First-principles data

According to RPBE//rev-vdW-DF2, CHC adlayer on the Co(0001) surface (simulation cell of 0.85 nm² in the surface plane) (remark: not checked against measurements) has an E_f per adsorbate at 1.2 nm⁻² (average, referenced to CH₄(g) and H₂(g)) of 3.20 eV, an E_f per adsorbate at 2.4 nm⁻² (average, referenced to CH₄(g) and H₂(g)) of 3.23 eV, an E_f per adsorbate at 3.5 nm⁻² (average, referenced to CH₄(g) and H₂(g)) of 3.27 eV, an E_f per adsorbate at 4.7 nm⁻² (average, referenced to CH₄(g) and H₂(g)) of 3.33 eV, an E_f per adsorbate at 5.9 nm⁻² (average, referenced to CH₄(g) and H₂(g)) of 3.62 eV and an E_f per adsorbate at 7.1 nm⁻² (average, referenced to CH₄(g) and H₂(g)) of 3.77 eV.
According to rev-vdW-DF2//r2SCAN+rVV10, the reaction C (adatom) + Si (top layer) → C (top layer) + Si (adatom) (incorporation of an adatom) on clean Si(001)-(2×1) (2.36 nm² slab cell) (remark: not checked against measurements) has a ΔE_inc (negative if favourable) of -0.64 eV.